First-principles data

The (010) surface of In4AlP2Sb3 [Imm2] (8.8 Å film) was studied in r2SCAN+D3(BJ) (remark: doubtful: it includes the strain energy of another functional's geometry), where its E_surf equals 0.7 J/m². A neutral S antisite on the Te site (site 2 of 3) in trigonal ordered W0.5Mo0.5S1.25Te0.75 [P3m1, #156] (48-atom supercell, elemental reference states) was studied in rVV10, where its formation enthalpy equals -1.5 eV. Within r2SCAN meta-GGA, a Ti-on-Nb substitution in cubic NbNi2 [Fd-3m, #227] (sublattice concentration 1/8) is found to have a density of states within about 0.4 eV of the Fermi energy of 0.980 states/eV per atom and a spin polarization near E_F of 8.87 %. Within DFT (PBEsol), Nb12InAl3 [Pmmm] is found to have a density of states within about 0.4 eV of the Fermi energy of 1.218 states/eV per atom. hexagonal CuCoSi [P-62m, #189] was studied in r2SCAN meta-GGA, where its atomic volume equals 11 Å³/atom. A Ru-on-Pt substitution in moncheite (PtTe2) (sublattice concentration 1/9) was studied in r2SCAN-L, where its density of states within about 0.4 eV of the Fermi energy equals 0.337 states/eV per atom. Within r2SCAN meta-GGA, a Si-on-P substitution in trigonal Mg3Pb3P2TeO14 [P321, #150] (sublattice concentration 1/4) is found to have a substitution energy of 1.6 eV. The (11-20) surface of HgMgTe2 [R3m] (6.9 Å film) was studied in WC, where its conduction band minimum below the vacuum level equals 3.7 eV. monoclinic Ta5NbW3Ru3 [Pm, #6] was studied in HSE06 hybrid DFT (remark: doubtful: the average over energy may be far from the value at the Fermi level itself, and can even change the other way), where its density of states within about 0.4 eV of the Fermi energy equals 0.245 states/eV per atom. As substituting for S in BeCd3S4 [P-43m] (1 in 16) was studied in r2SCAN meta-GGA, where its lattice parameter along the a axis equals 5.631 Å, its mean distance between the dopant and the closest atom equals 2.250 Å and its volume change per atom equals 0.834 %. Within DFT (PBEsol), the (010) surface of Ti2Ta2Zn [Fmmm] (4.3 Å film) is found to have an E_surf of 2.0 J/m². A Cu-on-Ge substitution in double perovskite MgLa2GeO6 (sublattice concentration 1/4) was studied in PBEsol+DMFT, where its largest long-lived d-shell local moment in the paramagnetic state equals 0.534 Bohr magnetons and its max. instantaneous d moment equals 1.016 Bohr magnetons. Within DFT (PBEsol), orthorhombic K8Na4P2BiSb [Imm2, #44] is found to have a ρ_calc of 2.453 g/cm³, a mean nearest-neighbour (NN) spacing of 3.246 Å, a lattice parameter along the a axis of 5.427 Å, a lattice parameter b of 21.18 Å, a lattice parameter c of 9.394 Å and a mean bond length at the Sb site for 3-fold coordination of 3.114 Å. trigonal MgNi5Te6 [P-31m, #162] was studied in DFT (PBEsol), where its density of states within about 0.4 eV of the Fermi energy equals 0.628 states/eV per atom, its VRH shear modulus G equals 30.02 GPa, its E_Hill equals 81.78 GPa, its polycrystalline Poisson's ratio ν (Hill average) equals 0.362, its aggregate compressional wave velocity V_P equals 4.179 km s⁻¹ and its polycrystalline transverse sound velocity equals 1.943 km s⁻¹. monoclinic ordered Ba0.5Sr0.5Sn0.5Ge0.5 [C2, #5] was studied in HSE06 hybrid DFT, where its calculated E_g equals 0.0 eV. orthorhombic KInS(001) surface [Cmcm, #63] (12.0-Å-thick slab) was studied in TM, where its calculated minimum direct energy gap equals 1.094 eV. Within WC, orthorhombic ordered BaS0.25Se0.75 [Pmmm, #47] is found to have a calculated width of the largest electronic gap close to E_F of 1.793 eV and a calculated energy of the lowest unoccupied state relative to the highest occupied state of 1.793 eV. The neutral Ca vacancy in monoclinic K3CaHP2O8 [C2/m, #12] (60-atom supercell, elemental reference states) was studied in r2SCAN+rVV10, where its formation enthalpy equals 11.0 eV. A Pd-on-Pt substitution in tetragonal Y4Rh3Pt [P4/mmm, #123] (sublattice concentration 1/4) was studied in r2SCAN meta-GGA, where its lattice parameter along the a axis equals 4.846 Å, its lattice parameter c equals 6.898 Å, its average bond length at the dopant site (8 nearest neighbors) equals 2.992 Å and its volume change per atom equals 0.075 %. hexagonal TaMo3C2N2 [P-6m2, #187] was studied in r2SCAN+SOC, where its density of states within about 0.2 eV of the Fermi energy equals 0.238 states/eV per atom. tetragonal SrCuMnGe2(100) surface [I-4m2, #119] (4.2-Å-thick slab) was studied in r2SCAN meta-GGA, where its density of states within about 0.2 eV of the Fermi energy equals 0.295 states/eV per atom, its spin polarization near E_F equals 90.59 % and its maximum spin magnetic moment on a single atom equals 3.928 Bohr magnetons. Within HSE06 hybrid DFT, tetragonal MnSi2(001) surface [I4/mmm, #139] (3.7-Å-thick slab) is found to have a total magnetic moment per atom of 1.1 Bohr magnetons per atom. rhombohedral Ag3Cu7 [R-3m, #166] was studied in GAM (remark: doubtful: it includes the strain energy of another functional's geometry), where its formation energy equals 0.1 eV/atom. Within HSE06 hybrid DFT, monoclinic In5N2As2Sb(010) surface [Cm, #8] (6.0-Å-thick slab) is found to have a calculated E_g of 1.3 eV. Within DFT (PBEsol), tetragonal Nb2VPd9 [P4/mmm, #123] is found to have a density of states within about 0.4 eV of the Fermi energy of 0.948 states/eV per atom, a spin polarization near E_F of 48.00 % and a maximum spin magnetic moment on a single atom of 2.125 Bohr magnetons. Within r2SCAN+D4, orthorhombic CaAuIn(100) surface [Pnma, #62] (3.6-Å-thick slab) is found to have an E_surf of 0.9 J/m². Within HISS, orthorhombic Sc2Co2Si(100) surface [Immm, #71] (7.5-Å-thick slab) is found to have a calculated E_g of 0.0 eV. Within HISS, a neutral H interstitial in Mg6Y2Zr [P6/mmm] (27-atom cell) is found to have a density of states within about 0.4 eV of the Fermi energy of 0.592 states/eV per atom. Within r2SCAN+SOC, a neutral Si antisite on the Zn site in tetragonal BaZn2GeSi [I4mm, #107] (cell size N_atoms = 25) is found to have a density of states within about 0.4 eV of the Fermi energy of 0.261 states/eV per atom. Cd3ZnS3Te [P1] was studied in Stillinger-Weber (force field), where its atomic volume equals 26 Å³/atom. The (110) surface of Nb2VMo [Fm-3m] (11.2 Å film) was studied in GAM, where its density of states within about 0.2 eV of the Fermi energy equals 1.261 states/eV per atom. The neutral B vacancy (site 4 of 4) in monoclinic GaB2P3 [Cm, #8] (24-atom supercell, elemental reference states) was studied in r2SCAN+rVV10 (remark: doubtful: the cell, or its vacuum, may be too small for this result), where its formation enthalpy equals 2.4 eV.